* PbCdTe2 (P3m1), at 1 GPa: LDA change in volume -2.818 %
* SrAl2ZrO6 (No. 155): LDA computed band gap 3.49 eV
* rock salt silver chloride (No. 225), -1.5% [110] uniaxial strain: HSE06@PBE computed band gap 2.29 eV [experiment: unstrained AgCl (Fm-3m): band gap = 3.2 eV (indirect)]
* Ti5MoC6 (No. 12): r2SCAN volume 10.1 Å³ per atom
* ScIn2GaN4 (No. 8): PBE density 5.711 g/cm³, mean distance to the nearest neighbour 2.055 Å, lattice constant a 12.65 Å, lattice constant b 3.478 Å, lattice constant c 6.003 Å, β of the conventional cell 118.2 °
* antiperovskite La3InN (No. 221), at 1 gigapascals: PBE (remark: without LO-TO splitting) highest zone-center phonon frequency 301 cm⁻¹
* ScMg2Se3F (No. 187), +3% (0001) biaxial strain, out-of-plane dimension fixed: CHGNet 0.3.0 (machine-learned potential) energy relative to the unstrained cell 17.30 meV/atom, mean in-plane stress, positive in tension 4.377 GPa
* PbGe3 (P3m1): SevenNet-l3i5 (machine-learned potential) (remark: without LO-TO splitting) highest zone-center phonon frequency 216 cm⁻¹
* LiRh (No. 187), in the LiPt lattice: r2SCAN (remark: doubtful) mean Fermi velocity 3.352 10⁵ m/s
* ZrTiO4 (P2/c), -1% biaxial strain in the (010) plane: r2SCAN volume 12.8 Å³ per atom
* Zn2SSe (No. 156), -4.5% (0001) biaxial strain, out-of-plane dimension fixed: PET-OMat-S (machine-learned potential) energy relative to the unstrained cell 45.84 meV/atom, mean in-plane stress, positive in tension -8.194 GPa
* WMo3S3Te5 (No. 6), at 1 gigapascals: GLLB-SC hole mass (harmonic mean over directions) 2.363 m_e